DFT results

Q: What does rev-vdW-DF2 give for Al(N(CH$_3$)$_2$)(C$_2$H$_5$)$_2$ adsorbed on Al/Sc-terminated Al$_3$Sc(111) (remark: this method missed its lab check)?
A: The adsorption energy E$_{ads}$ (negative = bound) is -1.86 eV and the formation energy relative to Al(s), CH$_4$(g), NH$_3$(g) and H$_2$(g) is 2.60 eV.

Q: What does rev-vdW-DF2//r2SCAN+rVV10 give for adsorbed HfI$_4$ on clean Cu$_2$O(111) (adsorbed as the whole molecule, 0.81 per square nanometre) (remark: not checked against measurements; partly dissociated, with a bond stretched by over 18%; the surface is metastable, as it has a lower form; at best metastable, as a reacted form is lower in r2SCAN+rVV10; a bond of the surface opens)?
A: The adsorption energy (negative if bound) is -4.59 eV.

Task: estimate the HSE06-D3//r2SCAN+rVV10 result for tetrahydrofuran adsorbed on hydroxylated α-Al2O3(0001), with 15.3 bridging OH per nm² (adsorbed as the whole molecule, 0.73 per square nanometre) (remark: not checked against measurements).
Answer: adsorption energy (negative if bound) -0.70 eV

Q: What does rev-vdW-DF2 give for CH$_3$NH$_2$ adsorbed at the Ni-terminated (100) face of δ-Ni$_2$Si, with axes b < a < c (remark: this method missed its lab check)?
A: The adsorption energy E$_{ads}$ (negative = bound) is -1.43 eV and the energy of formation from CH$_4$(g), NH$_3$(g) and H$_2$(g) is -0.40 eV.

Task: estimate the RPBE-D3//r2SCAN+rVV10 result for B$_2$H$_6$ on Ge(100)-(2×1) with each dimer atom capped by a single H (adsorbed as the whole molecule, 0.78 per square nanometre) (remark: not checked against measurements).
Answer: adsorption energy (negative if bound) -0.20 eV

Task: estimate the RPBE-D3//r2SCAN+rVV10 result for MeCHO adsorbed on amorphous SiO2 with 4.1 Si-CH3 per nm² (adsorbed as the whole molecule, 0.69 per square nanometre) (remark: not checked against measurements; one small patch, and a learned potential made the glass; at best metastable, as a reacted form is lower in r2SCAN+rVV10).
Answer: adsorption energy (negative if bound) -0.48 eV

Q: What does r2SCAN+rVV10 give for GaMe3 adsorbed on bare β-Mo2N(001) (coverage 0.69 per nm², intact) (remark: this method missed its lab check; the surface is metastable, as it has a lower form)?
A: The adsorption energy (negative if bound) is -2.41 eV.

Task: estimate the optB88-vdW//rev-vdW-DF2 result for atomic Cl adsorbed on Al/Ni-terminated NiAl(110) precovered with 8.5 O per nm² (0.94 nm² cell) (remark: the same calculation in rev-vdW-DF2 missed its lab check on clean surfaces; the surface itself rearranges; the layer rearranges into a higher form than its reference, and a lower one may exist).
Answer: adsorption energy E$_{ads}$ (negative = bound) -3.16 eV and adsorption energy difference from the bare surface (positive if weaker) 0.12 eV

Q: What does RPA+rSE@PBEsol//r2SCAN+rVV10 give for aniline adsorbed on Si0.5Ge0.5(100)-(2×1), with one H on each dimer atom (coverage 0.82 per nm², intact) (remark: not checked against measurements; one random arrangement of the alloy)?
A: The adsorption energy (negative if bound) is -0.41 eV.

Task: estimate the rev-vdW-DF2//r2SCAN+rVV10 result for HNMe2 adsorbed on amorphous InGaZnO4 with 6.9 OH per nm² (coverage 0.86 per nm², intact) (remark: not checked against measurements; one small patch, and a learned potential made the glass; the surface is metastable, as it has a lower form).
Answer: adsorption energy (negative if bound) -1.04 eV

Q: What does r2SCAN+rVV10 give for Cr(CO)$_6$ on Si(111) whose top Si atoms each carry one H (adsorbed as the whole molecule, 0.87 per square nanometre) (remark: not checked against measurements)?
A: The adsorption energy (negative if bound) is -0.27 eV.

Task: estimate the vdW-DF2 result for TaF$_5$ adsorbed on the bare (110) facet of W (adsorbed as the whole molecule, 0.88 per square nanometre) (remark: the same calculation in r2SCAN+rVV10 missed its lab check; counts from the monomer, though the vapour can be largely dimers; at best metastable, as a reacted form is lower in r2SCAN+rVV10).
Answer: adsorption energy (negative if bound) -1.24 eV